According to r²SCAN with spin–orbit coupling, La(H2PO2)3·H2O in P-1 has a SOC-induced valence-band spin splitting of 0.00 meV, a VB spin-splitting coefficient α of 0.00 eV Å, a conduction band spin-splitting energy of 0.00 meV and a spin-splitting coefficient α for conduction electrons of 0.00 eV Å.
At the DFT-r2SCAN level, Y2CuAuO4 in P-6m2 shows an average electron effective mass of 0.61 m_e.